Calculated properties

Compound	Space group	System	Theory	Result
CuZn5	R32	-	HISS	bulk modulus 96 GPa
anti-CdI2-type Ti2O	P-3m1	-2% uniaxial strain along [1-100]	OFR2	density of states within about 0.2 eV of the Fermi level 0.346 states/eV per atom; mean Fermi velocity 4.013 10⁵ m/s; energy relative to the unstrained cell 4.594 meV/atom; uniaxial stress, positive in tension -5.932 GPa
MgAlGaO4	Cmc21	-	HSE06+BSE	refractive index at 589 nm with excitons 1.897
Ta2O5	Cmmm	ε_biax = +2.4% in the (100) plane	HSE06	longest distance from O to its first shell of neighbours 2.260 Å; strain normal to the (100) plane -1.627 %